| compound | theory | remark | surface reaction energy ΔE, each adsorbate in its own cell [eV] |
|---|---|---|---|
| decomposition of surface-bound SiSiSi to surface-bound Si2 and silicon adatom on Mo(321) | optB88-vdW//rev-vdW-DF2 | not checked against measurements; an adsorbate's atoms are at most weakly bonded to each other | -0.15 |